{"formula": "single Sn atom adsorbed at an A-type, square-microfaceted step of Ru(0001)", "xc": "r2SCAN+rVV10", "remark": "this method missed its lab check on barriers; the slab's magnetism may be an artefact", "hopping barrier on the upper terrace [eV]": 0.142, "hopping barrier along the step's foot [eV]": 0.526, "barrier for descending the step by a hop, from its upper edge [eV]": 0.324, "Ehrlich-Schwoebel barrier by a hop (descent saddle less terrace saddle) [eV]": 0.435}
{"formula": "non-crystalline silicon oxycarbide containing 9 atom % C but no H (simulation cell Si42C10O64)", "case": "reaction Si-C + HBr → Si-Br + H-C of one molecule with one Si-C bond, one site selected for low TS energy, d(Si–C) = 1.88 Å, attacked Si with 2 O and 2 C neighbors, leaving C with 4 Si, ∠Si–C–Si = 87°, 109°, 139° from the attacked bond", "xc": "PBE0-D3(BJ) on r2SCAN+rVV10 geometries", "remark": "the glass is a bond-switching model", "theoretical gap of the cell at Γ (before the molecule comes) [eV]": 6.84, "theoretical gap of the cell at Γ (with the molecule beside it, before it reacts) [eV]": 6.83, "theoretical gap of the cell at Γ (at the transition state) [eV]": 4.65, "theoretical gap of the cell at Γ (in the product) [eV]": 6.08}
{"formula": "wurtzite ZnO", "sg": "P63mc", "case": "Ir on Zn's site, net spin 1 μB at charge +2 and 2 μB at charge +1", "xc": "HSE06", "remark": "such barriers missed their lab check, and real ones can be far lower", "classical capture barrier from the configuration-coordinate curves (electron capture at charge +2) [eV]": 0.00, "Marcus capture barrier (electron capture at charge +2) [eV]": 0.00, "classical capture barrier from the configuration-coordinate curves (hole capture at charge +1) [eV]": 0.07, "Marcus capture barrier (hole capture at charge +1) [eV]": 0.05}
{"formula": "BN in the cubic F-43m structure with 6.25% of the B atoms replaced by Ge (5.3×10²¹ cm⁻³)", "case": "periodically doped with neutral impurities, r2SCAN cell parameters from before doping, excluding SOC", "xc": "LAK on r2SCAN geometries", "remark": "the same calculation in HSE06 missed its lab check", "theoretical change in the band gap (undoped host with as many electrons in jellium) [eV]": -0.099, "optical effective mass (undoped host with as many electrons in jellium) [m_e]": 0.482, "unscreened plasma energy (undoped host with as many electrons in jellium) [eV]": 3.90}
{"formula": "reaction Ir(MeCp)(chd)* → Ir(cyclo[C(CH2)CHCHCHCH])(chd)* + H* on Ir(100)", "case": "chd: 1,3-cyclohexadiene", "xc": "harmonic transition-state theory on optB88-vdW//rev-vdW-DF2", "remark": "the same calculation in rev-vdW-DF2 missed its lab check on barriers; an adsorbate's ring lies on the surface, and has nearly left its metal", "log10 of the forward rate constant in s⁻¹ (200 °C)": 5.0, "log10 of the forward rate constant in s⁻¹ (300 °C)": 6.3, "log10 of the forward rate constant in s⁻¹ (400 °C)": 7.3, "log10 of the backward rate constant in s⁻¹ (300 °C, per site at unit coverages)": -6.5}
{"formula": "wurtzite GaN", "sg": "P63mc", "case": "Mg on Ga's site next to Mn on Ga's site, charge +1, spin 1, about Cs symmetry, nucleus: Ga with 4 N at 1.92 to 2.04 Å, 3.2 Å from the atom with the most spin, mean of 2 alike", "xc": "HSE06", "quadrupole coupling eQVzz/h of ⁶⁹Ga [MHz]": 26.7, "field-gradient asymmetry η": 0.16, "net spin on the atom (in its Voronoi cell) [electrons]": 0.008, "net s spin on the atom (in its PAW sphere) [electrons]": 0.003, "net p spin on the atom (in its PAW sphere) [electrons]": 0.006}
{"formula": "monoclinic zirconium dioxide", "sg": "#14", "case": "(Nb_Zr + Y_Zr) complex, most stable configuration of each charge state", "xc": "HSE06", "remark": "not checked against measurements", "relaxation volume (charge +1, Fermi level at the valence band top) [Å³]": 3.0, "relaxation volume (charge +1, Fermi level at the conduction band bottom) [Å³]": 2.4}
{"formula": "dangling bond on a Ga atom bonded to three As, with H added, near the interface of Al2O3 on In0.5Ga0.5As(110)", "case": "d = 1.1 Å into In0.5Ga0.5As, measured from interface 1 (Al2O3 on the upper (110) face of In0.5Ga0.5As)", "xc": "HSE06", "remark": "one site in one model", "net spin moment (charge state 0) [μB]": 0.00}
{"formula": "tetragonal germania", "case": "Ba_Ge, μi = μi(pure element) for every species", "xc": "r2SCAN with HSE06 band edges", "remark": "not checked against measurements", "formation energy with Fermi level in mid gap [eV]": 7.55, "most stable charge with Fermi level in mid gap [e]": -1}
{"formula": "amorphous Ga-Zn oxide (Ga:Zn = 5:1)", "case": "Zn atom (neighbours O at 1.92, 1.92 and 1.96 Å; H at 1.62 Å; nearest metal Ga at 2.85 Å; 1.62 Å from the defect) at interstitial H (charge -1; as H on metal; nearest metals Zn at 1.6 Å, Ga at 1.8 Å, Ga at 2.7 Å, Ga at 2.8 Å and Ga at 2.8 Å)", "xc": "r²SCAN", "remark": "such values missed their lab check; a learned potential made the glass; usually not the lowest form at this charge; the sign means little, as η is near 1", "quadrupole coupling C_Q of ⁶⁷Zn [MHz]": -9.2, "field-gradient asymmetry η": 0.93}
{"formula": "decomposition of CH3CH2OH* into CH3CH2O* and H* over Rh(111) with MeCp preadsorbed at 1.9 × 10¹⁴ cm⁻²", "case": "simulation cell of 1.57 nm² in the surface plane", "xc": "rev-vdW-DF2", "remark": "this method missed its lab check on clean surfaces' barriers; it binds differently on the clean surface; the clean surface's cell may differ in width", "energy of the transition state less that on the clean surface, both relative to the gas [eV]": -0.07}
{"formula": "fluorine-terminated m-HfO2(-111) with a F surface density of 18.3 nm⁻²", "case": "ligand transfer F* + Htfac → tfac* + HF (tfac = trifluoroacetylacetonate), which hands tfac to a top Hf atom (originally bonded to 5 F and 3 O), lateral cell area of 1.31 nm²", "xc": "transition-state theory on HSE06-D3(BJ)//r2SCAN+rVV10", "remark": "r2SCAN+rVV10 missed its lab check on barriers; the barrier may be largely the molecule's release from another site; the starting site has a lower form; the surface is metastable, as it has a lower form", "log10 of the rate of crossing the barrier in s⁻¹ (from the gas at 1 Torr, per free site, 150 °C)": -7.9, "log10 of the rate of crossing the barrier in s⁻¹ (from the gas at 1 Torr, per free site, 250 °C)": -6.4, "log10 of the rate of crossing the barrier in s⁻¹ (from the gas at 1 Torr, per free site, 350 °C)": -5.4, "log10 of the rate constant of crossing the barrier in s⁻¹ (from the adsorbed state, 150 °C)": -5.8, "log10 of the rate constant of crossing the barrier in s⁻¹ (from the adsorbed state, 250 °C)": -2.2, "log10 of the rate constant of crossing the barrier in s⁻¹ (from the adsorbed state, 350 °C)": 0.2}
{"formula": "gaseous Y(NH2)(NEtMe)2⁺", "case": "doublet, rearranged, cation of: amidobis(ethylmethylamido)yttrium", "xc": "ωB97X-D3(BJ)", "shortest Y-N distance [Å]": 2.087}
{"formula": "germanium (100) surface, initially bare with p(2×2) buckled dimers, with 12.5 × 10¹⁴ S atoms/cm² adsorbed", "case": "lateral cell area of 1.28 nm²", "xc": "r2SCAN+rVV10", "remark": "a rebuilt layer, which a real surface needn't reach", "mean Bader charge before the modification (surface Ge bonded to 1 S of the added atoms) [e]": -0.04, "mean Bader charge after the modification (surface Ge bonded to 1 S of the added atoms) [e]": 0.39, "mean length of the intact back bonds to Ge before the modification (surface Ge bonded to 1 S of the added atoms) [Å]": 2.498, "mean length of the intact back bonds to Ge after the modification (surface Ge bonded to 1 S of the added atoms) [Å]": 2.471}
{"formula": "MnCl2(10-14) slab", "case": "reaction Mn(OiPr)2* → Mn vacancy + Mn(OiPr)2(g) at a top Mn atom (originally bonded to 5 Cl), lateral cell area of 1.58 nm²", "xc": "HSE06-D3(BJ)//r2SCAN+rVV10", "remark": "not checked against measurements", "desorption energy of the etch product [eV]": 3.69}
{"formula": "Si dangling bond (three O back-bonds) near the interface of nitrided SiO2 on Si0.75Ge0.25(110), the Si0.75Ge0.25 being strained to Si", "case": "6.1 Å into the amorphous SiO2 from interface 1, total charge 0, reaction: Si• + HF → Si-F + H", "xc": "r2SCAN + harmonic transition-state theory", "remark": "one path at one site in one model; the released atom ends up bonded, not free; only H's modes are counted; no tunnelling; not checked against measurements", "kinetic isotope effect on the reverse rate, hydrogen over deuterium (at 125 °C)": 2.2, "kinetic isotope effect on the reverse rate, hydrogen over deuterium (at 400 °C)": 1.7}
{"formula": "bare GaAs (110) substrate", "case": "I atom (bonded to Ga of the surface) of reacted SiH2I2 (split into H2ISi (on As) and I (on Ga)), adsorbate coverage of 0.74 per nm²", "xc": "HSE06 ΔSCF on r2SCAN+rVV10 geometries", "remark": "its lab check passed, but had no case like this; other products may be lower", "core-level I 3d5/2 binding energy (from the vacuum level of the adsorbate-free surface, calibrated to one measured line) [eV]": 623.87}
{"formula": "magnesium-doped ZnS, hexagonal BN-like polymorph with planarity enforced, 4.17% cation-site doping", "case": "σ = 0, single SQS configuration, Zn46Mg2S48", "xc": "LDA", "remark": "not checked against measurements", "lattice constant a [Å]": 3.917, "lattice constant c [Å]": 5.599}
{"formula": "cubic diamond (carbon)", "case": "Hg_C, charge -1, spin 1/2, about C3v symmetry, nucleus: C with 3 C at 1.49 Å and 1 Hg at 1.96 Å, with the most spin", "xc": "HSE06", "isotropic ¹³C hyperfine coupling a [MHz]": 68.2, "axial ¹³C hyperfine coupling b (A∥ = a + 2b) [MHz]": 52.7, "net spin on the atom (in its Voronoi cell) [electrons]": 0.421, "net s spin on the atom (in its PAW sphere) [electrons]": 0.019, "net p spin on the atom (in its PAW sphere) [electrons]": 0.285}
{"formula": "otherwise clean GaSb(110)", "case": "reaction Cl* + H* → HCl(g) (recombinative desorption) at two top atoms that face each other across a trough (Ga-Cl and Sb-H), 1.58 nm² cell", "xc": "rev-vdW-DF2//r2SCAN+rVV10", "remark": "not checked against measurements", "reaction energy (to the separated products) [eV]": 0.78, "reaction energy (to the adsorbed products, before desorption) [eV]": 0.38, "desorption energy of the gaseous product [eV]": 0.40}
{"formula": "the reaction Mo(C6H6)* → Mo(cyclo[CCHCHCHCHCH])* + H* on Mo(321)", "xc": "harmonic transition-state theory on optB88-vdW//rev-vdW-DF2", "remark": "the same calculation in rev-vdW-DF2 missed its lab check on barriers; an adsorbate's ring lies on the surface, and has nearly left its metal; the barrier may be too low, as DFT didn't follow the whole path", "log10 of the forward rate constant in s⁻¹ (200 °C)": 6.4, "log10 of the forward rate constant in s⁻¹ (300 °C)": 7.6, "log10 of the forward rate constant in s⁻¹ (400 °C)": 8.5, "log10 of the backward rate constant in s⁻¹ (300 °C, per site at unit coverages)": 3.3}
{"formula": "anatase titanium dioxide", "case": "migration of the Ar interstitial, path: the lowest for long-range travel, charge 0", "xc": "HSE06", "remark": "a rival form or path lies close; not checked against measurements", "lowest principal value of the saddle's elastic dipole less the ground state's orientation average (positive if it expands the crystal) [eV]": -6.7, "middle principal value of the saddle's elastic dipole less the ground state's orientation average (positive if it expands the crystal) [eV]": 9.3, "highest principal value of the saddle's elastic dipole less the ground state's orientation average (positive if it expands the crystal) [eV]": 17.7}
{"formula": "reaction MoI4* + SiI3* → MoI3* + SiI4* on the Si-terminated Mo5Si3(110) surface", "xc": "harmonic transition-state theory on optB88-vdW//rev-vdW-DF2", "remark": "the same calculation in rev-vdW-DF2 missed its lab check on barriers; close to its periodic image, so may depend on the cell's size; the saddle is only one stage's, and another may be higher; a much lower path may exist; DFT didn't follow the whole path", "log10 of the forward rate constant in s⁻¹ (200 °C, per site at unit coverages)": -8.4, "log10 of the forward rate constant in s⁻¹ (300 °C, per site at unit coverages)": -4.6, "log10 of the forward rate constant in s⁻¹ (400 °C, per site at unit coverages)": -2.0}
{"formula": "pristine α-Al2O3(0001)", "case": "Cl atom (bonded to Al of the surface) of reacted WCl6 (split into Cl5OW (with O from the slab, on Al) and Cl (on Al)), adsorbate coverage of 0.73 per nm²", "xc": "HSE06 ΔSCF on r2SCAN+rVV10 geometries", "remark": "not checked against measurements; other products may be lower", "core-level Cl 2p3/2 binding-energy shift (relative to Cl bonded to W in gaseous WCl6) [eV]": -1.86}
{"formula": "gaseous BH2Ph", "case": "name: phenylborane", "xc": "binary-encounter-Bethe (BEB) theory on G0W0 levels//ωB97X-D3(BJ)", "remark": "not checked against measurements", "total electron-impact ionization cross section at 70 eV [Å²]": 16.6, "total electron-impact ionization cross section at 100 eV [Å²]": 16.0, "total electron-impact ionization cross section at 200 eV [Å²]": 12.5, "total electron-impact ionization cross section at 500 eV [Å²]": 7.25, "total electron-impact ionization cross section at 1000 eV [Å²]": 4.38}
{"formula": "Al3Os2", "sg": "#139", "case": "freestanding NW (wire axis ∥ [110], D = 0.44 nm), 5 atoms/cell, cell formula Al3Os2, 300 K, I ∥ wire axis", "xc": "PBEsol on rescaled r2SCAN geometries", "remark": "not checked against measurements; partly reconstructed from the ideal cut", "ballistic conductance (Fermi level shifted by -0.2 eV) [G₀]": 2.06, "ballistic conductance (Fermi level shifted by -0.1 eV) [G₀]": 1.97, "ballistic conductance (Fermi level shifted by +0.1 eV) [G₀]": 2.33, "ballistic conductance (Fermi level shifted by +0.2 eV) [G₀]": 2.34}
{"formula": "In-Ga-Zn oxide (amorphous, 1:2:1 metal atomic ratio)", "case": "O atom (bonded to 2 Ga and 1 Zn; 3.25 Å from the defect) at an O vacancy holding one H (charge +1; as H on metal; the missing O was bonded to 2 Ga and 1 Zn; nearest metals Ga at 1.6 Å, Zn at 2.6 Å, Ga at 2.7 Å, Ga at 2.9 Å and Ga at 3.1 Å)", "xc": "HSE06 on r2SCAN geometries", "remark": "such values missed their lab check; a learned potential made the glass", "quadrupole coupling C_Q of ¹⁷O [MHz]": 5.65}
{"formula": "amorphous oxide of In and Zn in the atomic ratio 2:1", "case": "O atom (bonded to 3 In and 1 Zn; to 3 In without the defect; 2.76 Å from the defect) at interstitial H (charge -1; as a hydroxyl; nearest metals Zn at 2.4 Å, In at 2.5 Å, Zn at 2.8 Å, Zn at 2.8 Å and Zn at 2.9 Å)", "xc": "r²SCAN", "remark": "such values missed their lab check; a learned potential made the glass; it may ionize in a larger cell; metals trap two of the electrons, and in HSE06 such forms are almost never as stable as charge +1; includes a lasting rearrangement of the glass", "quadrupole coupling C_Q of ¹⁷O [MHz]": 2.85, "field-gradient asymmetry η": 0.65}
{"formula": "α-quartz silica", "case": "(B_Si + S_O) complex, charge 0, spin 1/2, about C1 symmetry, nucleus: Si with 3 O at 1.61 Å and 1 S at 2.09 Å, 2.09 Å from the atom with the most spin", "xc": "r2SCAN on HSE06 geometries", "remark": "the isotropic part lacks core polarization", "isotropic ²⁹Si hyperfine coupling a [MHz]": 30.3, "axial ²⁹Si hyperfine coupling b (A∥ = a + 2b) [MHz]": -0.54}
{"formula": "GeSe2 (amorphous)", "case": "reaction Ge-Se + H2S → Ge-SH + H-Se of one molecule with one Ge-Se bond, single typical site: bond length 2.39 Å, Ge under attack with 4 Se neighbors, departing Se with 2 Ge neighbors and a bond angle of 80°", "xc": "rev-vdW-DF2 on r2SCAN+rVV10 geometries", "remark": "the same calculation in r2SCAN+rVV10 missed its lab check on reaction energies; a learned potential made the glass", "reaction energy (from the free gas and the empty glass, negative if favourable) [eV]": 0.32}
{"formula": "formation of surface-bound cyclopentadiene (C5H6) and H from adsorbed cyclo[CH2CH2CHCHCH] on the Al termination of Ni2Al3(10-11)", "xc": "optB88-vdW//rev-vdW-DF2", "remark": "not checked against measurements", "reaction energy (each species adsorbed separately) [eV]": 0.01}
{"formula": "β-Si3N4(0001) surface with 6.0 Si-H and 6.0 NH groups per nm²", "case": "etch step (*N)2(*NH)SiH + HF(g) + H2O(g) → (*N)2SiHF···*NH2 + H2O(g) (HF adding across the Si-N back bond (to *NH), with H2O as the proton's relay), periodic slab with a lateral area of 1.50 nm²", "xc": "HSE06-D3(BJ)//r2SCAN+rVV10 with a ωB97M-V cluster correction", "remark": "not checked against measurements", "co-adsorption energy of both molecules before reaction (negative if bound) [eV]": -0.92, "reaction energy (from the separated reactants to the separated products) [eV]": 0.05, "reaction energy (from the separated reactants to the adsorbed products, before desorption) [eV]": -0.30, "desorption energy of the gaseous product [eV]": 0.35}